DFT results

Compound & Symmetry & Case & Theory & Remark & Result \\
\hline
rutile O₂Ti & #136 & Mg replacing Ti (Mg_Ti), μ_tot(q = -1) = 1 μB, μ_tot(q = -2) = 0 μB & HSE06 hybrid DFT & one charge is never the lowest (negative U); depends on the cell's size & offset ΔQ of the potential energy curve minima for charge states -1 and -2 3.63 amu^½ Å; maximum displacement of any atom between the q = -1 and q = -2 geometries 0.27 Å \\
GaN & - & Li-Al pair (Li_Ga–Al_Ga), μ_tot(q = -1) = 1 μB, μ_tot(q = -2) = 0 μB & DD-r²SCAN & - & offset ΔQ of the potential energy curve minima for charge states -1 and -2 1.83 amu^½ Å; maximum displacement of any atom between the q = -1 and q = -2 geometries 0.25 Å \\
corundum (Al₂O₃) & - & As replacing O (As_O), μ_tot(q = +2) = 1 μB, μ_tot(q = +1) = 0 μB & HISS & one charge is never the lowest (negative U) & offset ΔQ of the potential energy curve minima for charge states +2 and +1 2.35 amu^½ Å; maximum displacement of any atom between the q = +2 and q = +1 geometries 0.19 Å \\
beta-N₄Si₃ & #176 & Hf-Ge pair (Hf_Si–Ge_Si), μ_tot(q = 0) = 0 μB, μ_tot(q = -1) = 1 μB & DD-r²SCAN & one charge is never the lowest (negative U); the pair isn't bound at some charges & offset ΔQ of the potential energy curve minima for charge states 0 and -1 2.40 amu^½ Å; maximum displacement of any atom between the q = 0 and q = -1 geometries 0.14 Å \\